Computed values

## ZrTiPt2Si2 in P-4m2
r2SCAN+D3(BJ) results
volume: 17.7 Å³ per atom

## SiSe$_2$ in No. 164
r2SCAN+rVV10 results
calculated smallest direct gap: 1.448 eV